Calculated properties

Calculations on substitutional B on Si site 4 (3 Ti and 3 Si neighbors) in layer 2 of the a-Ti0.50Si0.50/Si interface (sample 14) with PET-MAD (a learned potential, unrelaxed) yield a bulk-to-site segregation energy of -0.175 eV.